First-principles data

Calculations on trigonal NaMgHf2AuB5 (P-3m1) with r²SCAN yield a net magnetization of 0.00 μB/atom.

With r²SCAN, we obtain for TiMo3N4 (P63mc) a net magnetization of 0.00 μB/atom.

Calculations on orthorhombic ThCu (Cmcm) with r²SCAN yield a net magnetization of 0.00 μB/atom.

With r²SCAN, we obtain for tetragonal Sr4CaSi3 (I4/mcm) a net magnetization of 0.00 μB/atom.

Calculations on rhombohedral Sn3Sb2Te3 (R3m) with r2SCAN+rVV10 yield a net magnetization of 0.00 μB/atom.

With r²SCAN, we obtain for tetragonal AgCu2TaTe4 (P-42m) a net magnetization of 0.00 μB/atom.

With r2SCAN+rVV10, we obtain for rhombohedral Mg7Hg8TcSe8S8 (R3m) a net magnetization of 0.00 μB/atom.

With r²SCAN, we obtain for triclinic Ca4Ge3Si(BO3)8 (P-1) a net magnetization of 0.00 μB/atom.

Calculations on orthorhombic ZnSiN2 (Pmc2_1) with HSE06 yield a net magnetization of 0.00 μB/atom.

With r²SCAN, we obtain for monoclinic Dy2O3 (C2/m) (remark: 4f moments left out) a net magnetization of 0.00 μB/atom.

Calculations on CsTi9B12Sb6 (P-31m) with r²SCAN yield a net magnetization of 0.00 μB/atom.

Calculations on triclinic GdBi16InAs6Te18 (P1) with r2SCAN+rVV10 (remark: the magnetic order is undecided) yield a net magnetization of 0.17 μB/atom.

With r2SCAN+rVV10, we obtain for orthorhombic Rb3InSb2 (Ibam) a net magnetization of 0.00 μB/atom.

With HSE06+D3, we obtain for tetragonal MgCdSe2 (P-4m2) a net magnetization of 0.00 μB/atom.

Calculations on monoclinic GeTa2O6 (Cc) with r2SCAN+rVV10 yield a net magnetization of 0.00 μB/atom.

With r²SCAN, we obtain for orthorhombic Pt3Au2 (Cmcm) a net magnetization of 0.00 μB/atom.